Formula, Symmetry, System, Method, Remark, Result
bare AlN(10-10), -, "reaction WF6 → WF5* + F* (dissociative adsorption), 0.93 nm² cell", r2SCAN+rVV10, this method missed its lab check on barriers; a lower path may exist, activation barrier (from the adsorbed state) 0.01 eV; transition-state energy (relative to the separated reactants) -4.03 eV
monoclinic HfO2, P21/c, "interstitial Fe, charge +2, 2 unpaired electrons", PBEsol (partly with r2SCAN force constants) + T-matrix, not checked against measurements; the defect's scattering is probably a little low; a charged defect's resonance can depend on the cell's size; leaves out scattering by the defect's spin or reorientation; the host's anharmonic force constants fit less well than usual; sensitive to a small gap between the defect's levels, "lowest resonant phonon-scattering frequency (sharp or broad, from the scattering phase shifts) 4.6 THz"
hydroxylated w-ZnO(0001) with a bridging OH coverage of 5.6 nm⁻², -, "surface O atom (bonded to 2 H and Zn; donating an H bond to O; 0.7 Å above the adsorbate-free surface's top heavy atom) beside reacted SiH3(NiPr2) (split into C6H16NSi (on O) and H (on Zn)), areal coverage of 0.92 per square nanometer", PBEsol ΔSCF on r2SCAN+rVV10 geometries, "its lab check passed, but had no case like this; the slab has an unscreened polarization field; the slab's own field lowers the top's lines by roughly 0.2 eV against the substrate's; other products may be lower", "core-level O 1s binding energy (from the vacuum level of the adsorbate-free surface, calibrated to one measured line) 536.09 eV; core-level O 1s binding-energy shift (relative to the substrate's own line) 2.57 eV"
amorphous oxide of Ga and Zn in the atomic ratio 2:1, -, "Zn atom (bonded to 4 O; 3.70 Å from the defect) at interstitial H (charge +1; as a hydroxyl; nearest metals Zn at 2.4 Å, Ga at 2.4 Å, Ga at 2.6 Å, Zn at 2.6 Å and Ga at 2.8 Å)", DFT (r2SCAN), "such values missed their lab check; a learned potential made the glass; includes a lasting rearrangement of the glass; the sign means little, as η is near 1", quadrupole coupling C_Q of ⁶⁷Zn 22.5 MHz; field-gradient asymmetry η 0.92
quartz-type germanium dioxide, -, "nitrogen-for-oxygen substitution (N_O), μ_tot(q = +1) = 2 μB, μ_tot(q = 0) = 1 μB", DD-r2SCAN, the same atoms are lower as another defect, mass-weighted displacement ΔQ between the charge states (+1/0) 4.09 amu^½ Å; largest displacement of an atom between the charge states (+1/0) 0.39 Å
amorphous oxide of Ga and Zn in the atomic ratio 1:2, -, hydroxyl's O at interstitial H (charge +1), HSE06 on r2SCAN geometries, such values missed their lab check; a learned potential made the glass; most sites include a lasting rearrangement of the glass, size of the quadrupole coupling C_Q of ¹⁷O (mean over 27 sites) 5.82 MHz; size of the quadrupole coupling C_Q of ¹⁷O (lowest of 27 sites) 4.25 MHz; size of the quadrupole coupling C_Q of ¹⁷O (highest of 27 sites) 7.44 MHz; scatter (1σ) of the size of the quadrupole coupling C_Q of ¹⁷O (over 27 sites) 0.89 MHz; size of the quadrupole coupling C_Q of ¹⁷O (mean over the 7 sites where it's bonded to 1 Ga and 1 Zn) 6.34 MHz; size of the quadrupole coupling C_Q of ¹⁷O (mean over the 6 sites where it's bonded to 1 Ga and 2 Zn) 5.16 MHz
InAlP2 (P-4m2) with Be on 12.5% of the Al sites (1.4×10²¹ cm⁻³), -, "ordered alloy, periodic array of neutral dopants, at the undoped r2SCAN lattice, site symmetry -42m", DFT (r2SCAN), not checked against measurements, mean nearest-neighbor distance of Be 2.255 Å; displacement of Be from the lattice site 0.00 Å; mean nearest-neighbor distance of the replaced atom in the undoped host 2.389 Å
hydroxylated (101) face of α-cristobalite SiO2 with 4.9 OH nm⁻² present as single silanols, -, "band of the torsion of OH bonded to Si (mixed with the motion of the slab's own bonds; the highest in wavenumber of 3 such; one mode per cell) at the reacting site after the step Si-O-H* + HfCl4 → Si-O-HfCl3* + HCl (earlier: SiCl4 binds at O-H and loses Cl as HCl, then H2O replaces the grafted group's Cl with OH, releasing HCl (three times)), supercell cross-section 1.6 nm²", rev-vdW-DF2, "not checked against measurements; the product may have lower forms; less sure, as it couples to atoms that were held", "infrared intensity (per cell, field normal to the surface) 18 km/mol"